Calculated properties

1. cubic Y2O3 (Ia-3), F on O's site next to Zr on Y's site, charge +1, spin 1/2, on the Y site with 6 O at a mean 2.28 Å, about C1 symmetry, nucleus: F with 3 Y at 2.29 to 2.42 Å, part of the defect, 2.81 Å from the atom with the most spin: DD-PBE0 on HSE06 geometries isotropic ¹⁹F hyperfine coupling a 140 MHz, axial ¹⁹F hyperfine coupling b (A∥ = a + 2b) 12.6 MHz, net spin on the atom (in its Voronoi cell) 0.021 electrons
2. amorphous In-Ga-Zn-O (In:Ga:Zn = 1:2:1), O atom (bonded to 1 In and 2 Ga; 3.73 Å from the defect) at an O vacancy (charge +2; the missing O was bonded to 1 In and 2 Ga; nearest metals Ga at 2.1 Å, Ga at 2.3 Å, In at 3.2 Å, In at 3.4 Å and Ga at 3.5 Å): DFT-r2SCAN (remark: such values missed their lab check; a learned potential made the glass; the structure isn't a minimum in HSE06; includes a lasting rearrangement of the glass) quadrupole coupling C_Q of ¹⁷O 4.69 MHz, field-gradient asymmetry η 0.72
3. Ta2AlC (P6_3/mmc, #194), Ge diffusion via vacancies, on the Al sublattice, in a pair with one Al vacancy: DFT-r2SCAN (remark: not checked against measurements; activation energies built on it missed their lab check) migration barrier (within the (001) plane) 0.75 eV, top of the highest hop in which the guest moves (above the lowest guest-vacancy pair) 0.40 eV
4. V_O defect in the interface region of a-ZrO2 on a-SiO2, within a-ZrO2, 2.0 Å beyond interface 2, first shell of 3 Zr: DFT-HSE06 (remark: one site in one model; a metastable level; the glass itself may hold the carrier; not converged with the cell's size; this method missed its lab check) transition level above valence band of amorphous ZrO2 (+1/0) 4.54 eV, transition level below conduction band of amorphous ZrO2 (+1/0) 0.52 eV, transition level above valence band of amorphous SiO2 (+1/0) 5.04 eV, transition level below conduction band of amorphous SiO2 (+1/0) 2.44 eV
5. the reaction Si2H6* → 2 SiH3* on Si-terminated IrSi(011) (axes b < a < c) precovered with 5.1 F per nm², 1.57 nm² cell: optB88-vdW//rev-vdW-DF2 (remark: the same calculation in rev-vdW-DF2 missed its lab check on clean surfaces' barriers; any barrier to entering the layer is left out; only an estimate, as no saddle converged; further bonds break past the saddle) energy of the transition state relative to the gas-phase reactant -0.13 eV
6. clean (1-102) facet of α-phase Al2O3, ordered monolayer of the carboxylic acid C11H5F17O2 (R-COOH → RCOO* + H*, R = 1H,1H,2H,2H-perfluorodecyl, H* on a surface anion), surface density 2.05 molecules per nm², 1 in each cell: rev-vdW-DF2 (remark: this kind of calculation missed its lab check; such changes were mostly too negative) change in work function on coating (the step in the vacuum level, with no band bending) -1.11 eV
7. amorphous gallium zinc oxide with an atomic Ga:Zn ratio of 2:1, O atom (bonded to 2 Ga and 1 Zn at 1.81 to 2.00 Å), melt-quench model no. 6, without defects: LAK on r2SCAN geometries (remark: such values missed their lab check; a learned potential made the glass) quadrupole coupling C_Q of ¹⁷O 4.37 MHz
8. Al3Ir (P6_3/mmc, #194), self-supporting film (orientation (11-20), thickness 1.07 nm), 5-atomic-layer film with current flowing along [0001] at 300 K: DFT-r2SCAN (remark: not checked against measurements) ballistic conductance per width (Fermi level shifted by -0.2 eV) 3.74 G₀/nm, ballistic conductance per width (Fermi level shifted by -0.1 eV) 3.40 G₀/nm, ballistic conductance per width (Fermi level shifted by +0.1 eV) 3.43 G₀/nm, ballistic conductance per width (Fermi level shifted by +0.2 eV) 3.17 G₀/nm